Calculated properties

r2SCAN+rVV10 predicts that an individual Cu adatom at the Ir(111) B-step with triangular microfacets has a d(Ir)_min at the bottom of the step of 2.47 angstrom, an atoms-in-molecules (Bader) charge at the step foot of 0.29 e and a Hirshfeld local magnetic moment magnitude at the bottom of the step of 0.00 Bohr magnetons.